First-principles data

monolayer α-In2Se3 (tetrahedral In down) on Pd(110)
functional: r2SCAN+rVV10 with HSE06 band edges
remark: this method failed a lab check: a barrier's change between two contacts, against spectra
electron barrier: 0.693 eV
hole barrier: 0.844 eV

W(110)/Pb-terminated PbTiO₃(100) stack
functional: r2SCAN+rVV10
spacing: 2.19 Å

AlN(0001)/ScNi₂ interface
functional: r2SCAN with HSE06 band edges
remark: this method failed its lab check
electron barrier: 3.04 eV
hole barrier: 2.57 eV

AlN(0001)/Ni₃B interface
functional: r2SCAN with HSE06 band edges
remark: this method failed its lab check
electron barrier: 2.92 eV
hole barrier: 2.69 eV

3C-SiC(110)/Lu interface
functional: r2SCAN with HSE06 band edges
remark: this method failed its lab check
electron barrier: 0.90 eV
hole barrier: 1.32 eV

Al0.875Ga0.125Sb/In0.1875Al0.0625Ga0.75Sb on Al0.1875Ga0.8125Sb(110)
functional: HSE06 + SOC
electron barrier from the first layer into the second: -0.459 eV
hole barrier from the first layer into the second: -0.416 eV
computed first layer's gap: 1.401 eV
computed second layer's gap: 0.526 eV

Au(001)/4H-type SiC(10−10) stack
functional: r2SCAN+rVV10
remark: this method failed its lab check
work of separation: 2.68 J/m²
work of adhesion (at most twice the metal's surface energy): 2.68 J/m²
contact angle: 22 degrees
measured: Au on SiC: work of adhesion = 0.26 J/m² (1423 K, liquid metal)

β-Ga₂O₃(001)/YH₂ interface
functional: r²SCAN
interface energy: -4.31 J/m²

orthorhombic Sr₂Nb₂O₇(010) covered by cubic Mg₃NF₃(100)
functional: r2SCAN+rVV10
work of separation: 0.88 J/m²
shortest distance across: 2.05 Å
interface dipole: -0.25 eV

cubic ScPdSb(110) covered by cubic LaRu₂(110)
functional: r2SCAN+rVV10
remark: this method failed a lab check: work of separation
work of separation: 2.63 J/m²

cubic NiO(100) covered by cubic RbAu(100)
functional: r2SCAN+rVV10
work of separation: 0.56 J/m²
shortest distance across: 2.77 Å
interface dipole: 0.02 eV

nickel interstitial defect at the interface of SiO₂ with silicon (001), abrupt model, 0.42×10¹⁴ per cm²
functional: r²SCAN
remark: an idealized interface; this method failed its lab check
segregation energy (from the interior of Si): -0.08 eV
potential step from the dopant (rise of SiO2's bands against Si's): -0.01 eV

tetragonal AgInS₂(110)/cubic GaAs(110) heterojunction
functional: r2SCAN+rVV10
remark: not checked against measurements
valence offset (film less substrate): -0.66 eV
conduction offset (film less substrate): -0.79 eV

Fe(110)/β-gallia-type Ga₂O₃(100) stack
functional: r2SCAN+rVV10
remark: this method failed a lab check: a work of adhesion's change between two substrates
work of separation: 1.19 J/m²
work of adhesion (at most twice the metal's surface energy): 1.19 J/m²
contact angle: 125 degrees

InGaP₂(001)/Rh interface
functional: r²SCAN
interface energy: -1.06 J/m²

β-(AlₓGa₁₋ₓ)₂O₃ (x = 0.625)/β-Ga₂O₃ (substrate: β-Al₁.₅In₀.₂₅Ga₀.₂₅O₃(001))
functional: a dielectric-dependent hybrid + SOC
remark: this method failed a lab check: barrier for holes
hole barrier from the first layer into the second: -0.195 eV

AlN(000-1)/Bi interface
functional: r²SCAN
interface energy: 1.99 J/m²

I4/mmm Ca4As2O(001) on Pm-3m Mg3NF3(100)
functional: r2SCAN+rVV10
work of separation: 0.72 J/m²
shortest distance across: 2.29 Å
interface dipole: 1.11 eV

Pm-3m HoHg(100) on Pm-3m Mg3NF3(100)
functional: r2SCAN+rVV10
shortest distance across: 2.32 Å
interface dipole: 1.25 eV

InₓAl₁₋ₓAs (x = 0.8125)/Cd₀.₆₈₇₅Mg₀.₃₁₂₅S₀.₆₂₅Te₀.₃₇₅ (substrate: CdSe₀.₉₃₇₅Te₀.₀₆₂₅(110))
functional: HSE06 + SOC
remark: this method failed a lab check: barrier for electrons
electron barrier from the first layer into the second: 0.540 eV

Si(001)/NbGa₃ interface
functional: r2SCAN with HSE06 band edges
remark: this method failed its lab check
electron barrier: 0.37 eV
hole barrier: 0.75 eV

rhombohedral PtTe(0001) covered by rhombohedral Mo₃Te₄(01-12)
functional: r2SCAN+rVV10
work of separation: 0.27 J/m²
shortest distance across: 3.28 Å
contact potential: 0.48 eV

NaₓAg₁₋ₓNbO₃ (x = 0.5)/KₓNa₁₋ₓSbO₃ (x = 0.5) (substrate: Na₀.₅Ag₀.₅NbO₃(001))
functional: a dielectric-dependent hybrid + SOC
hole barrier from the first layer into the second: 1.350 eV
computed first layer's gap: 2.486 eV
computed second layer's gap: 2.544 eV

SrₓPb₁₋ₓHfO₃ (x = 0.5)/SrSnO₃ (substrate: PrScO₃(001))
functional: a dielectric-dependent hybrid + SOC
hole barrier from the first layer into the second: 1.455 eV
computed first layer's gap: 4.147 eV
computed second layer's gap: 4.331 eV

cubic SiC₂N₄(111) covered by monoclinic CuNbO₃(021)
functional: r2SCAN+rVV10
shortest distance across: 1.63 Å

V3Tl on amorphous ZrO2
functional: r²SCAN
remark: a learned potential made the glass
work function of the parted electrode: 4.063 eV
unrelaxed work of separation: 0.951 J/m²

hexagonal Nb₃Se₄(10-10)/cubic Rb₂Te(110) contact
functional: r2SCAN+rVV10 with HSE06 band edges
remark: this method failed a lab check: a barrier's change between two metals on one substrate
electron barrier: 1.62 eV
hole barrier: 0.90 eV

hexagonal BN(0001) covered by cubic TiPtSn(110)
functional: r2SCAN+rVV10
work of separation: 0.37 J/m²
shortest distance across: 3.33 Å
interface dipole: 0.75 eV

Pm-3m CsCl(110) on Fm-3m NaF(100)
functional: r2SCAN+rVV10
work of separation: 0.28 J/m²
shortest distance across: 2.81 Å
interface dipole: 0.25 eV

tetragonal CuAl₂(110) covered by trigonal PdTe₂(0001)
functional: r2SCAN+rVV10
work of separation: 1.14 J/m²
shortest distance across: 2.64 Å
contact potential: 0.48 eV

I-42d ZnGeP2(110) on I-42d CuAlS2(110)
functional: r2SCAN+rVV10
remark: not checked against measurements
valence offset (film less substrate): 0.27 eV
conduction offset (film less substrate): -0.58 eV

ZnTe(001)/Zr₃Cu₄Si₂ interface
functional: r2SCAN with HSE06 band edges
remark: this method failed its lab check
electron barrier: 0.99 eV
hole barrier: 0.97 eV